* Zn-O bond cleavage in Zn(OH)(H₂O)₂-OGa(OH)₂(H₂O) (a cluster model for In, Ga, Zn or Sn oxides such as IGZO or ITO) by HF₂⁻ in aqueous solution, 3 further explicit waters, etchant at 1 mol/L, a path on which the metal first binds the new group: B3LYP-D4/C-PCM (remark: this method missed its lab check; another path, with a much lower barrier, may be taken instead; rough, as its top isn't a saddle; the metal has fewer neighbors than in many solids, so may react far more easily than its film; the metal may hold too few waters; ωB97M-V's barriers on metals are below measured ones; forms with a further bridge, which can be much lower, were left out) Gibbs free energy rise ΔG (25 °C, between the two barrier-defining points of ωB97M-V) 8.6 kJ mol⁻¹
* silyl-transfer reaction MoOF₄ + SiHCl₃ → MoO(SiCl₃)F₃ + HF in the gas phase: transition-state theory with Eckart tunneling on PW6B95-D3(BJ)//ωB97X-D3(BJ) (ωB97X-V for some structures) (remark: not checked against measurements) common logarithm of the high-pressure limiting rate coefficient in cm³ molecule⁻¹ s⁻¹ at 100 °C -41.4, common logarithm of the high-pressure limiting rate coefficient in cm³ molecule⁻¹ s⁻¹ at 200 °C -35.8, common logarithm of the high-pressure limiting rate coefficient in cm³ molecule⁻¹ s⁻¹ at 300 °C -32.1, common logarithm of the high-pressure limiting rate coefficient in cm³ molecule⁻¹ s⁻¹ at 400 °C -29.4
* substitutional lithium on an tungsten site in a-W₄N, mean over sites: RPBE on r2SCAN geometries (remark: not checked against measurements; a learned potential made the glass; some hops don't start from their lowest state; only 1 site gave a value; sites were chosen for an easy hop of the host's atom) binding energy with an adjacent tungsten vacancy, positive when binding is favorable 0.58 eV, vacancy exchange barrier with a neighboring W vacancy 0.15 eV, Q − Q_self for the vacancy hop, with W as the self-diffusing atom (barrier difference less binding) -1.06 eV
* tin-doped ZrO₂ in the polar Pca2_1 phase, Sn on 6.25% of cation sites, (001) film at 0% biaxial strain, one quasi-random Zr30Sn2O64 cell: r2SCAN+rVV10 (remark: not checked against measurements) a lattice parameter 5.275 Å, b lattice parameter 5.057 Å, lattice constant c 5.084 Å
* In:ZrO₂ in the antipolar Pbca phase, 6.25 cation% In, with compensating V_O on 1.56% of O sites, clamped to the polar phase's (111) plane at 0% biaxial strain, in its own lowest orientation, one quasi-random Zr30In2O63 cell: r2SCAN+rVV10 (remark: not checked against measurements) energy relative to the polar orthorhombic Pca2_1 film -10.6 meV per formula unit
* 4H-SiC, beryllium atom occupying a silicon lattice site, 4H polytype, charge 0, spin 1, on the hexagonal site of Si, about Cs symmetry, nucleus: Si with 4 C at 1.87 to 1.89 Å, 1.87 Å from the atom with the most spin, mean of 2 alike: DD-PBE0 on HSE06 geometries N↑ − N↓ in the atom's Voronoi cell 0.002 electrons
* the gas-phase protolysis BCl3 + PH3 → BCl2PH2 + HCl: r2SCAN-D4//ωB97X-D3(BJ) enthalpy of reaction at 298 K 58.0 kJ mol⁻¹
* YCl₃ + (CH₃)₃CNH₂ → Y((CH₃)₃CNH)Cl₂ + HCl (protonolysis, gas phase): collision-limit rate theory on ωB97M-V//ωB97X-D3(BJ) (remark: this method missed its lab check on rates; no saddle was found, and the real rate may be far lower; the pair may be trapped as a complex) log₁₀ of the upper-bound fraction of reactive collisions at 100 °C (infinite-pressure limit) -15.9, log₁₀ of the upper-bound fraction of reactive collisions at 200 °C (infinite-pressure limit) -12.7, log₁₀ of the upper-bound fraction of reactive collisions at 300 °C (infinite-pressure limit) -10.6, log₁₀ of the upper-bound fraction of reactive collisions at 400 °C (infinite-pressure limit) -9.2
* H₂O₂(ads) → OOH(ads) + H(ads) on Rh(111) at a CO precoverage of 9.9 nm⁻², 1.01 nm² cell: harmonic transition-state theory on r2SCAN+rVV10//rev-vdW-DF2 (remark: the same calculation in rev-vdW-DF2 missed its lab check on clean surfaces' barriers; the slab's lower magnetic state isn't used) log10(kf/s⁻¹) at 200 °C 3.6, log10(kf/s⁻¹) at 300 °C 5.2, log10(kf/s⁻¹) at 400 °C 6.3, decadic logarithm of the reactive sticking coefficient at 300 °C in the absence of blocking by the layer -3.7
* amorphous In-Ga-Zn oxide (In:Ga:Zn = 3:2:1), O atom (neighbours Ga at 1.89 Å (which has 5 O), Ga at 1.96 Å (5 O), In at 2.33 Å (5 O), In at 2.64 Å (6 O); 2.73 Å from the defect) at interstitial H (charge -1; as H on metal; nearest metals In at 1.9 Å, In at 2.2 Å, In at 2.7 Å, In at 2.8 Å and Ga at 2.9 Å): LAK ΔSCF on r2SCAN geometries (remark: not checked against measurements; a learned potential made the glass; usually not the lowest form at this charge; without the cell's charged background, about 0.2 eV higher per unit of positive charge) O 1s core-level shift (CLS) from the mean O binding energy in the pristine film -0.20 eV
* monoclinic As2Se3 (P21/c), interstitial Au, in the growth that favours it most, with chemical potentials relative to the elements of -0.04 eV for Au: r2SCAN+rVV10 with HSE06 band edges (remark: a lower state may be missing; not checked against measurements) E_f(q = +2, EF = E_VBM) -0.26 eV, E_f(q = +1, EF = E_VBM) -0.12 eV, E_f(q = 0, EF = E_VBM) 1.65 eV, E_f(q = -1, EF = E_VBM) 2.78 eV, formation energy for EF in the middle of the band gap 0.88 eV
* solution-phase reaction Si(CH₃)₂(NH₂)(NHSiH₃) + H₂O₂ → Si(CH₃)₂(NH₂)(OOH) + SiH₃(NH₂) (solvent: water), undissociated molecules at 1 mol/L in pure water, no explicit solvent: PBE0-D3(BJ)/SMD//B3LYP-D4 (remark: checked against only a few measurements) reaction Gibbs energy ΔrG at 25 °C -25.0 kJ mol⁻¹
* Si–O bond hydrolysis of SiH(SiH₃)₂–OH (Si cluster model) in water, 3 further explicit waters, in pure water, an alternative to the lowest path found, associative path: LC-ωPBE-D3(BJ)/SMD//B3LYP-D4 (remark: this method missed its lab check) maximum Gibbs energy rise from the reactants or any minimum to a later transition state at 25 °C 97.4 kJ mol⁻¹
* Ti (P6₃/mmc, no. 194), phosphorus in an interstitial position, under 1 bar each of PH3 and H2, if no compound forms: RPBE on rescaled r2SCAN geometries (remark: not checked against measurements; beyond the dilute limit, so only a formal value) log10 of the equilibrium concentration of dissolved P in atoms per host atom at 100 °C 12.3, log10 of the equilibrium concentration of dissolved P in atoms per host atom at 400 °C 7.1, log10 of the equilibrium concentration of dissolved P in atoms per host atom at 800 °C 4.8
* hydroxylated monoclinic HfO2(001), with 7.6 bridging OH per nm², reaction O-H* + SiH2(NEt2)2 → O-SiH2(NEt2)* + HNEt2 (first ligand exchange), 1.06 nm² cell: HSE06-D3(BJ)//r2SCAN+rVV10 (remark: r2SCAN+rVV10 missed its lab check on barriers; crowded by its periodic images) E_act from the largest minimum-to-saddle rise 0.09 eV, energy of the transition state with respect to the infinitely separated reactants -1.27 eV, reverse barrier (from the adsorbed state) 0.49 eV
* zinc-blende GaAs (F-43m), Sb on Ga's site, in its lowest form at each charge: HSE06 (2+/+) double donor level above the valence band 0.76 eV, pressure coefficient of the (+2/+1) transition level relative to the valence band maximum 12 meV/GPa, shift per unit pressure of the (+2/+1) trap depth measured from the conduction band edge, EC − ET 105 meV/GPa
* amorphous Ga2O3, O atom (bonded to 3 Ga; 3.44 Å from the defect) at interstitial H (charge -1; as H on metal; nearest metals Ga at 1.5 Å, Ga at 2.5 Å, Ga at 2.8 Å, Ga at 3.0 Å and Ga at 3.2 Å): r2SCAN (remark: not checked against measurements; a learned potential made the glass; usually not the lowest form at this charge; includes a lasting rearrangement of the glass; without the cell's charged background, about 0.2 eV higher per unit of positive charge; with the core hole its sign may differ) initial-state O 1s core-level shift (CLS) from the mean O binding energy in the defect-free film -0.19 eV, O 1s binding energy shift without final-state effects, relative to the same atom in the absence of the defect -0.11 eV
* transition state of the gas-phase protolysis Cu(hfac)(cod) + HI → Cu(cod)I + Hhfac, singlet path; Hhfac: hexafluoroacetylacetone (enol), cod: 1,5-cyclooctadiene, hfac: hexafluoroacetylacetonate: ωB97X-D3(BJ) d(Cu–O) of the breaking bond 2.01 Å, Mayer bond order of the scissile copper–oxygen bond 0.43, d(H–I) of the breaking bond 1.65 Å, Mayer bond order of the scissile hydrogen–iodine bond 0.85, distance between the Cu and I atoms of the bond being made 2.66 Å, forming-bond Cu-I Mayer BO 0.41
* HCOOH adsorbed on the (111) face of iridium already covered with 1.9 cyclopentadienyl ligands per square nanometer, 1.61 nm² cell: RPBE//rev-vdW-DF2 (remark: the same calculation in rev-vdW-DF2 missed its lab check on clean surfaces; the layer has a lower arrangement that the search missed; the clean surface's cell may differ in width) shift in adsorption energy vs. the clean surface (positive if weaker) 0.34 eV
* zinc-blende InAs (F-43m), Bi on As's site, neutral: PBEsol (partly with r2SCAN force constants) + T-matrix (remark: not checked against measurements; the host's gap nearly or wholly closes in this functional) frequency of the lowest phonon-scattering resonance, sharp or broad, determined from scattering phase shifts 1.1 THz
* Cu_Ga defect near the interface between amorphous Al₂O₃ and the amorphous InGa₃Zn₂O₈ beneath it, 0.4 Å into the amorphous InGa3Zn2O8 from interface 1, at a site bonded to 4 O: r2SCAN (remark: one site in one model; a metastable level in HSE06; the glass itself may hold the carrier) (0/-1) charge transition level above the VBM of amorphous InGa₃Zn₂O₈ 0.97 eV
* amorphous Si₂N₂O terminated with 1.7 NH₂, 3.4 OH and 3.4 NH per nm², C atom (bonded to 3 H and In; one of 3 alike) of intact adsorbed InMe3, coverage 0.85 per nm²: r2SCAN+rVV10 (remark: one small patch, and a learned potential made the glass; the surface is metastable, as it has a lower form) smallest bond length d(C–H) 1.09 Å, longest C–H bond length 1.10 Å, d(C–In) 2.19 Å, z coordinate relative to the highest non-hydrogen atom of the slab without adsorbate 0.9 Å
* A-type La₂O₃, silicon atom occupying a lanthanum lattice site, charge +1, nearly C3v symmetry, local vibrational mode: the 3rd highest of 3, mainly a stretch of O-Si: PBEsol at r2SCAN's lattice (remark: its lab check passed, but had no case like this) harmonic frequency ω 751 cm-1
* the reaction RuF2* + H* → RuF* + HF* on Al/Ru-terminated RuAl(110): harmonic transition-state theory on rev-vdW-DF2 (remark: this method missed its lab check on barriers; the saddle is only one stage's, and another may be higher; DFT didn't follow the whole path) log10 of the forward rate constant in s⁻¹ at 200 °C, per site at unit coverages -3.0, log10 of the forward rate constant in s⁻¹ at 300 °C, per site at unit coverages 0.1, log10 of the forward rate constant in s⁻¹ at 400 °C, per site at unit coverages 2.2, log10 of the reverse rate constant in s⁻¹ at 300 °C, per site at unit coverages 7.8